First-principles data

crystal	space group	case	method	remark	¹⁷O quadrupole coupling constant [MHz]	EFG asymmetry parameter η
monoclinic HfO2	P21/c	P on O's site, charge 0, spin 1/2, on the O site with 3 Hf at a mean 2.08 Å, about C1 symmetry, nucleus: O with 3 Hf at 2.06 to 2.17 Å, 2.59 Å from the atom with the most spin	hybrid DFT (HSE06)	this charge is never the stable one; the sign means little, as η is near 1	1.31	1